First-principles data

formula & symmetry & experiment & functional & result \\
\hline
C2H18MnN2O12S2 & P-1 & - & r2SCAN+U+rVV10 shifted to the HSE06 gap & 589 nm refractive index along an indicatrix axis inclined at 17° to b 1.55; refractive index at 589 nm in a direction 43° from the a axis 1.56; index of refraction at 589 nm for light polarized 28° from the c-axis 1.57 \\
Pm3AgO6 & P-1, no. 2 & - & r2SCAN shifted to the HSE06 gap & refractive index at 589 nm in a direction 40° from the a axis 2.04; index of refraction at 589 nm for light polarized 33° from the c-axis 2.47; 589 nm refractive index along an indicatrix axis inclined at 21° to b 2.62 \\
RbCd(CO3)F & P-6m2, no. 187 & - & r2SCAN shifted to the HSE06 gap & refractive index at 589 nm (E ⊥ c) 1.69; n (E ∥ c, λ = 589 nm) 1.56 \\
strontium iodide (SrI2) & Pbca, no. 61 & SrI2 (Pbca): refractive index = 2.05 (at 435 nm, Eu-doped) & r2SCAN shifted to the HSE06 gap with spin–orbit coupling & index of refraction along a at a wavelength of 589 nm 2.02; index of refraction along b at a wavelength of 589 nm 2.02; n (E ∥ c, λ = 589 nm) 2.03 \\
CrRhSbO6 & P4_2nm, no. 102 & - & r2SCAN+U shifted to the HSE06 gap & refractive index at 589 nm (E ⊥ c) 2.04; n (E ∥ c, λ = 589 nm) 2.06 \\
CuSe3I & R-3m, no. 166 & - & r2SCAN+rVV10 shifted to the HSE06 gap & refractive index at 589 nm (E ⊥ c) 3.41; n (E ∥ c, λ = 589 nm) 2.82 \\
In2(N2H6)F8·2H2O & P-1, no. 2 & - & r2SCAN+rVV10 shifted to the HSE06 gap & 589 nm refractive index along an indicatrix axis inclined at 37° to b 1.47; refractive index at 589 nm in a direction 40° from the a axis 1.49; index of refraction at 589 nm for light polarized 57° from the c-axis 1.50 \\
NpO3F2 & C2/m, no. 12 & - & r2SCAN+rVV10 shifted to the HSE06 gap & index of refraction along b at a wavelength of 589 nm 1.73; index of refraction at 589 nm for light polarized 32° from the c-axis 1.98; refractive index at 589 nm in a direction 35° from the a axis 3.49 \\
C12H14BrCuN2 & P-1, no. 2 & - & r2SCAN+rVV10 shifted to the HSE06 gap & refractive index at 589 nm in a direction 31° from the a axis 1.65; 589 nm refractive index along an indicatrix axis inclined at 41° to b 1.91; index of refraction at 589 nm for light polarized 37° from the c-axis 2.02 \\
Ag2HgSiSe2S2 & C2 & - & r2SCAN shifted to the HSE06 gap & index of refraction at 589 nm for light polarized 48° from the c-axis 2.87; index of refraction along b at a wavelength of 589 nm 2.93; refractive index at 589 nm in a direction 23° from the a axis 3.02 \\
K2AlBr5 & I4mm, no. 107 & - & r2SCAN+rVV10 shifted to the HSE06 gap & refractive index at 589 nm (E ⊥ c) 1.76; n (E ∥ c, λ = 589 nm) 1.71 \\
Ag3AsO4 & R3c & - & r2SCAN shifted to the HSE06 gap & refractive index at 589 nm (E ⊥ c) 2.25; n (E ∥ c, λ = 589 nm) 2.21 \\
C5H4ClN3O2 & Pnma, no. 62 & - & r2SCAN+rVV10 shifted to the HSE06 gap & index of refraction along a at a wavelength of 589 nm 2.15; index of refraction along b at a wavelength of 589 nm 1.53; n (E ∥ c, λ = 589 nm) 2.21 \\
Rb2La2CeS6 & C2/m, no. 12 & - & r2SCAN+rVV10 shifted to the HSE06 gap & RI (λ = 589 nm, ⊥ ab plane) 2.09; index of refraction along a at a wavelength of 589 nm 2.36; index of refraction along b at a wavelength of 589 nm 2.37 \\
Cm(CO3)F & P-62m, no. 189 & - & r2SCAN shifted to the HSE06 gap & refractive index at 589 nm (E ⊥ c) 1.75; n (E ∥ c, λ = 589 nm) 1.83 \\
BiInCl4 & C2/c, no. 15 & - & r2SCAN+rVV10 shifted to the HSE06 gap & refractive index at 589 nm for light polarized nearly perpendicular to the ab plane 2.09; index of refraction along b at a wavelength of 589 nm 2.12; refractive index at 589 nm in a direction 5° from the a axis 2.21 \\
PbGaF5 & C2/c, no. 15 & - & r2SCAN shifted to the HSE06 gap with spin–orbit coupling & refractive index at 589 nm in a direction 26° from the a axis 1.62; index of refraction along b at a wavelength of 589 nm 1.63; index of refraction at 589 nm for light polarized 45° from the c-axis 1.65 \\
Sc3IrO7 & C222_1, no. 20 & - & r2SCAN shifted to the HSE06 gap & index of refraction along a at a wavelength of 589 nm 2.82; index of refraction along b at a wavelength of 589 nm 2.53; n (E ∥ c, λ = 589 nm) 2.72 \\
K2SrU2O7 & I4/mmm, no. 139 & - & r2SCAN+U shifted to the HSE06 gap & refractive index at 589 nm (E ⊥ c) 1.90; n (E ∥ c, λ = 589 nm) 1.97 \\
K3Sr3AlP4 & P6_3mc, no. 186 & - & r2SCAN+rVV10 shifted to the HSE06 gap & refractive index at 589 nm (E ⊥ c) 2.92; n (E ∥ c, λ = 589 nm) 2.84 \\
Na3YbCl6 & R3, no. 146 & - & r2SCAN+rVV10 shifted to the HSE06 gap & refractive index at 589 nm (E ⊥ c) 1.62; n (E ∥ c, λ = 589 nm) 1.63 \\
Cs2ZnSiSe4 & Fddd, no. 70 & - & r2SCAN+rVV10 shifted to the HSE06 gap & index of refraction along a at a wavelength of 589 nm 2.24; index of refraction along b at a wavelength of 589 nm 2.11; n (E ∥ c, λ = 589 nm) 2.12 \\
SrHg(SeO3)2 & R-3, no. 148 & - & r2SCAN shifted to the HSE06 gap & refractive index at 589 nm (E ⊥ c) 2.02; n (E ∥ c, λ = 589 nm) 1.85 \\
NaLa(SO4)2·H2O & P3_121, no. 152 & refractive index = 1.564 (single crystal, at 589 nm, in the basal plane), refractive index = 1.586 (single crystal, at 589 nm, along c) & r2SCAN shifted to the HSE06 gap & refractive index at 589 nm (E ⊥ c) 1.57; n (E ∥ c, λ = 589 nm) 1.60 \\
C6H8GdNO9S & P-1, no. 2 & - & r2SCAN+rVV10 shifted to the HSE06 gap & 589 nm refractive index along an indicatrix axis inclined at 21° to b 1.54; 589 nm index of refraction with vibration direction approximately normal to (100) 1.79; index of refraction at 589 nm for light polarized 24° from the c-axis 1.83 \\
Na2NpI6 & R-3, no. 148 & - & r2SCAN+rVV10 shifted to the HSE06 gap & refractive index at 589 nm (E ⊥ c) 2.21; n (E ∥ c, λ = 589 nm) 2.23 \\
Y4C7 & P2_1/c, no. 14 & - & r2SCAN shifted to the HSE06 gap & index of refraction at 589 nm for light polarized 24° from the c-axis 3.72; refractive index at 589 nm in a direction 32° from the a axis 3.60; index of refraction along b at a wavelength of 589 nm 3.70 \\
C20H20CoN2O8 & P-1, no. 2 & - & r2SCAN+rVV10 shifted to the HSE06 gap & 589 nm refractive index along an indicatrix axis inclined at 31° to b 1.65; refractive index at 589 nm in a direction 13° from the a axis 1.83; index of refraction at 589 nm for light polarized 44° from the c-axis 2.10 \\
strontium tellurite (SrTeO3) & Pnma, no. 62 & - & r2SCAN shifted to the HSE06 gap & index of refraction along a at a wavelength of 589 nm 1.84; index of refraction along b at a wavelength of 589 nm 1.97; n (E ∥ c, λ = 589 nm) 1.99 \\
Pb2Cd(BO3)2 & C2/m & - & r2SCAN shifted to the HSE06 gap with spin–orbit coupling & index of refraction at 589 nm for light polarized 14° from the c-axis 2.12; index of refraction along b at a wavelength of 589 nm 2.22; refractive index at 589 nm in a direction 15° from the a axis 2.32 \\
ordered Na0.5Li0.5MnBr3 & R3, no. 146 & - & r2SCAN+U+rVV10 shifted to the HSE06 gap & refractive index at 589 nm (E ⊥ c) 1.93; n (E ∥ c, λ = 589 nm) 1.94 \\
K2ClF6 & C2/m, no. 12 & - & r2SCAN shifted to the HSE06 gap & index of refraction at 589 nm for light polarized 29° from the c-axis 1.70; index of refraction along b at a wavelength of 589 nm 1.71; refractive index at 589 nm in a direction 28° from the a axis 7.38 \\